DFT results

Formula	Space group	Case	Theory	Remark	Result	measured
Ba2CuAu	R3m	-	PBEsol	-	intrinsic resistivity at 300 K 29.6 uOhm cm	-
monoclinic AsBi2SbSe2Te4	Pm, no. 6	-	r2SCAN+D3(BJ)	-	formation energy per atom -0.22 eV per atom	-
cubic LiNa2Sb	F-43m, no. 216	-	TASK	-	harmonic mean of the directional hole effective masses 0.417 mₑ	-
Mo2C	R-3m	-	LDA	-	formation energy per atom -0.13 eV per atom	Mo2C (phase not stated): formation enthalpy = -11 kcal/mol, or -0.159 eV/atom (298 K, combustion calorimetry)
hexagonal AuGe	P63/mmc, no. 194	-	HSE06	without LO-TO splitting	top zone-centre optical mode 170 cm^-1	-
trigonal Au2Pt3	P-3m1, no. 164	(11-20) plane strained biaxially by +1%	PET-OMAD-S (machine-learned potential)	without LO-TO splitting	top zone-centre optical mode 157 cm^-1	-
cubic O6Ra2SnZr	Fm-3m, no. 225	(001) plane strained biaxially by +2%	r2SCAN	-	E_strain 10.92 meV/atom; average in-plane stress (σxx + σyy)/2 (tensile > 0) 5.631 GPa	-
orthorhombic Mo9NbW2	Immm, no. 71	-	PET-OMAD-S (machine-learned potential)	-	B0 257 GPa	-